Simulation summary

formula, symmetry, system, method, remark, result
reaction Ti(CH3)* + H* → Ti* + CH4* on Si/Ti-terminated C54-TiSi2(131) (axes a < b < c), -, -, rev-vdW-DF2, "this method missed its lab check; the saddle is only one stage's, and another may be higher; DFT didn't follow the whole path", energy barrier measured from the isolated adsorbed reactants 0.88 eV
alpha-quartz SiO2, P3221, "C on Si's site next to Sn on Si's site, in its lowest form at each charge", DFT (r2SCAN), the supercell may bias an open shell's anisotropy; not checked against measurements, "minimum principal component of the elastic dipole tensor, charge state +1, Fermi level at the valence band maximum (positive for expansion) -6.4 eV; elastic dipole tensor, middle principal component, q = +1, E_F at VBM, positive if the defect expands the lattice 0.7 eV; largest principal value of the elastic dipole tensor in charge state +1 with the Fermi level at the VBM (positive for lattice expansion) 6.3 eV"
F-terminated wurtzite ZnO(10-10) with 11.9 F/nm², -, "ligand transfer F* + MoO2Cl2 → Cl* + MoO2FCl, which hands Cl to a top Zn atom (originally bonded to 4 F and 1 O), A = 1.34 nm² per surface cell", r²SCAN+rVV10, "not checked against measurements; other bonds change too; the surface is metastable, as it has a lower form", "adsorption energy E_ads prior to reaction, with negative values for exothermic adsorption -0.96 eV; reaction energy ΔE = E(separated products) − E(separated reactants) -0.49 eV; reaction energy with products still adsorbed, relative to the separated reactants -0.56 eV"
amorphous indium-zinc oxide (2:1 In:Zn), -, "O atom (bonded to 4 In; 3.77 Å from the defect) at an O vacancy holding two H (charge 0; as two H on metals; the missing O was bonded to 2 In and 2 Zn; nearest metals Zn at 2.1 Å, In at 2.3 Å, In at 2.5 Å, In at 3.0 Å and Zn at 3.3 Å)", DFT (r2SCAN), such values missed their lab check; a learned potential made the glass; includes a lasting rearrangement of the glass, oxygen-17 quadrupolar coupling C_Q -1.93 MHz; quadrupolar asymmetry parameter η_Q 0.62
single titanium adatom on iridium (111) subjected to 1.5% in-plane biaxial compression, -, -, transition-state theory on r²SCAN+rVV10, not checked against measurements, single-path hopping rate in the most favourable direction at 25 °C 770000 s⁻¹; single-path hopping rate in the most favourable direction at 100 °C 1.7e+07 s⁻¹; single-path hopping rate in the most favourable direction at 250 °C 5.7e+08 s⁻¹; single-path hopping rate in the most favourable direction at 400 °C 4e+09 s⁻¹
monoclinic zirconia, No. 14, "Cl–vacancy complex (Cl_O–V_O), charge 0, spin 1/2, on the O site with 3 Zr at a mean 2.09 Å and the O site with 3 Zr at a mean 2.09 Å, about C1 symmetry, nucleus: Zr with 7 O at 2.06 to 2.25 Å, 3.36 Å from the atom with the most spin", r²SCAN on HSE06 geometries, "hardly checked against measurements for such a metal; the orbital term is left out, and may be large; the isotropic part lacks core polarization; in a test radical the isotropic part was over 25% off the all-electron value", anisotropic component (A∥ − A_iso)/2 of the ⁹¹Zr hyperfine tensor 0.74 MHz
amorphous 2:1:3 indium-gallium-zinc oxide, -, "O atom (bonded to 1 In and 3 Zn; 2.64 Å from the defect) at an O vacancy (charge +2; the missing O was bonded to 1 In, 1 Ga and 2 Zn; nearest metals Zn at 2.2 Å, Ga at 2.3 Å, Zn at 2.4 Å, In at 2.6 Å and Zn at 3.4 Å)", LAK on r²SCAN geometries, such values missed their lab check; a learned potential made the glass, oxygen-17 quadrupolar coupling C_Q 2.84 MHz
"H-terminated Ge(100)-(2×1), one H per dimer atom", -, "removal of one surface atom as GeH(g), A = 1.28 nm² per surface cell", RPBE//r²SCAN+rVV10, not checked against measurements; an upper bound, "E_removal (easiest site found, any ligands from the surface) 4.53 eV"
Pca2_1 HfO2 (100) slab in vacuum (6 cation layers), -, "polar c direction, nothing adsorbed, each 51 Å² 1×2 cell with 1 O vacancy and 2 Lu in place of Hf, Lu in the second cation plane from the top", one-shot HSE06 on r²SCAN+rVV10 orbitals and geometries, not checked against measurements; the k-mesh can miss a band edge; 4f levels left out, "ionisation energy at the face closer to the dopants 8.03 eV; ionization potential on the side away from the dopants 8.45 eV; electron affinity (E_vac − E_C), near-dopant face 2.85 eV; χ (surface far from the dopants) 3.27 eV; computed bandgap (counting any surface states) 5.2 eV"
the gas-phase abstraction Ta(CH3)3Cl2 + CF3 → Ta(CH2)(CH3)2Cl2 + CHF3, -, -, PW6B95-D3(BJ)//ωB97X-D3(BJ), the same calculation in ωB97M-V missed its lab check on activation energies, H(TS) − H(separated reactants) at 298 K on the doublet (S = 1/2) surface 23.6 kJ/mol
the reaction CH3CH2I* → CH2CH2I* + H* on Mo(110) precovered with 1.8 CH2CHCHCH2 per nm², -, 1.12 nm² cell, RPBE//rev-vdW-DF2, the layer has a lower arrangement that the search missed; any barrier to entering the layer is left out; the saddle is mainly another motion than the bond's breaking; further bonds break past the saddle, "E_a,app (from the gas-phase reactant) -0.04 eV"
amorphous indium-gallium oxide (1:2 In:Ga), -, "O atom (bonded to 2 In and 1 Ga; 2.56 Å from the defect) at interstitial H (charge +1; as a hydroxyl; nearest metals Ga at 2.4 Å, In at 2.6 Å, In at 2.7 Å, In at 3.0 Å and Ga at 3.1 Å)", HSE06 on r²SCAN geometries, such values missed their lab check; a learned potential made the glass, oxygen-17 quadrupolar coupling C_Q 5.89 MHz
amorphous gallium-zinc oxide (1:1 Ga:Zn), -, "Zn atom (bonded to 4 O; 3.96 Å from the defect) at an O vacancy (charge 0; the missing O was bonded to 2 Ga and 1 Zn; nearest metals Ga at 1.4 Å, Zn at 1.9 Å, Ga at 2.0 Å, Ga at 3.3 Å and Ga at 3.4 Å)", LAK on r²SCAN geometries, such values missed their lab check; a learned potential made the glass, ⁶⁷Zn NQCC (C_Q) -26.0 MHz
alpha-Al2O3, R-3c, "Ta on Al's site, charge +1, spin 1/2, about C1 symmetry, nucleus: Al with 6 O at 1.84 to 1.98 Å, 3.29 Å from the atom with the most spin", r²SCAN on HSE06 geometries, the isotropic part lacks core polarization, a_iso(²⁷Al) 23.4 MHz; b(²⁷Al) = (A_∥ − A_iso)/2 1.35 MHz
elementary step TaF5* → TaF4* + F* on the F-precovered (15.7 per nm²) Si-terminated TaSi2(10-12) surface, -, lateral cell area: 1.53 nm², rev-vdW-DF2, this method missed its lab check on clean surfaces' barriers; the surface itself rearranges; the layer rearranges into a lower form than its reference; an adsorbed state may be short-lived; it may split as it lands; the layer has a lower arrangement that the search missed; counts from the reactant's rearranged layer; the search may have missed a lower arrangement of the layer; may include a further rebuilding of the surface, activation barrier relative to the adsorbed reactant 0.57 eV
fivefold site on the (100) surface of ScF3, -, "reaction Sc(CH3COO)* + F* + CH3COOH(g) → Sc(CH3COO)2* + HF(g) at a top Sc atom (originally bonded to 5 F), A = 1.62 nm² per surface cell", ωB97M-V//r²SCAN+rVV10, not checked against measurements; a state may be metastable; includes a rearrangement of the surface, reaction energy for uptake of the ligand -0.27 eV
adsorbed chlorine atom on freestanding single-layer WS2 (2H phase) under a biaxial tensile strain of 4%, -, -, hybrid DFT (HSE06), not checked against measurements, "E_f(q = 0), Cl2 gas reference 0.77 eV"
amorphous 3:2:1 indium-gallium-zinc oxide, -, "O atom (bonded to 2 Ga and 1 Zn; 3.57 Å from the defect) at an O vacancy (charge 0; the missing O was bonded to 1 In, 2 Ga and 1 Zn; nearest metals Ga at 1.8 Å, In at 1.8 Å, Zn at 2.5 Å, Ga at 2.5 Å and Ga at 3.5 Å)", DFT (r2SCAN), such values missed their lab check; a learned potential made the glass, oxygen-17 quadrupolar coupling C_Q 3.75 MHz; quadrupolar asymmetry parameter η_Q 0.43
2H-aluminum nitride, -, "Au substitutional on Al (Au_Al), neutral defect with 2 unpaired electrons, concentration 1 × 10²⁰ cm⁻³", PBEsol (partly with r²SCAN force constants) + T-matrix and Boltzmann transport, "the same calculation in r2SCAN missed its lab check; leaves out scattering by the defect's spin or reorientation; rough, as its electronic state depends on the k-points; sensitive to a small gap between the defect's levels", avg. phonon-defect relaxation rate 1/τ_def (f = 2 THz) 61 ns⁻¹; avg. phonon-defect relaxation rate 1/τ_def (f = 3 THz) 110 ns⁻¹; avg. phonon-defect relaxation rate 1/τ_def (f = 4 THz) 90 ns⁻¹; avg. phonon-defect relaxation rate 1/τ_def (f = 6 THz) 120 ns⁻¹; avg. phonon-defect relaxation rate 1/τ_def (f = 8 THz) 120 ns⁻¹; avg. phonon-defect relaxation rate 1/τ_def (f = 12 THz) 140 ns⁻¹
hexagonal lanthanum oxide, No. 164, "Mn substitutional on La (Mn_La), charge state 0, total spin 2, approximate point group C1", r²SCAN on HSE06 geometries, -, total spin-up minus spin-down population of the La atoms 0.03 electrons; total spin-up minus spin-down population of the Mn atoms 3.75 electrons; total spin-up minus spin-down population of the O atoms 0.22 electrons
amorphous 2:1:2 indium-gallium-zinc oxide, -, "In atom (neighbours O at 2.12, 2.13, 2.14, 2.17 and 2.17 Å; nearest metal Zn at 2.97 Å; 5.96 Å from the defect) at an O vacancy holding one H (charge 0; as H on metal; the missing O was bonded to 1 In and 3 Zn; nearest metals Zn at 1.8 Å, Zn at 2.3 Å, Zn at 2.3 Å, In at 3.1 Å and Zn at 3.6 Å)", HSE06 on r²SCAN geometries, not checked against measurements; a learned potential made the glass; this method's Ga and In couplings were 30 to 70% too small in two measured radicals; the isotropic part lacks core polarization; this form is never the stable one in HSE06, ¹¹⁵In isotropic hyperfine coupling constant 71.0 MHz; smallest-magnitude eigenvalue of the In-115 hyperfine matrix 67.3 MHz; ¹¹⁵In A-tensor principal value (middle by absolute value) 68.1 MHz; A_max(¹¹⁵In) (hyperfine principal value of largest magnitude) 77.5 MHz
SiH2I2/Si-terminated NiSi2(111) with an Ni precoverage of 15.6 nm⁻², -, lateral cell area: 1.15 nm², rev-vdW-DF2, this method missed its lab check on clean surfaces; an adsorbed state may be short-lived; it may split as it lands; it binds differently on the clean surface, shift in adsorption energy vs. the clean surface (positive if weaker) -2.10 eV
gaseous SiMe2Ph, -, name: dimethyl(phenyl)silicon, G0W0@ωB97X-D3(BJ)//ωB97X-D3(BJ), not checked against measurements, "negative of the energy of occupied level 7 relative to vacuum, counted from the highest, degenerate levels grouped 12.6 eV; negative of the energy of occupied level 8 relative to vacuum, counted from the highest, degenerate levels grouped 13.0 eV; negative of the energy of occupied level 9 relative to vacuum, counted from the highest, degenerate levels grouped 13.9 eV; negative of the energy of occupied level 10 relative to vacuum, counted from the highest, degenerate levels grouped 14.4 eV; negative of the energy of occupied level 11 relative to vacuum, counted from the highest, degenerate levels grouped 14.4 eV; negative of the energy of occupied level 12 relative to vacuum, counted from the highest, degenerate levels grouped 14.9 eV"
fragmentation CH3OH(a) → CH3(a) + OH(a) on (210)-oriented HfSi with silicon termination (axis convention b < c < a), -, -, rev-vdW-DF2, -, "breaking C-O bond distance at the TS 2.19 Å; magnitude of the imaginary vibrational wavenumber at the saddle point, slab kept rigid 341 cm⁻¹; q_ads(TS), net Bader charge -0.41 e; ΔZPE‡ (forward) -0.19 eV"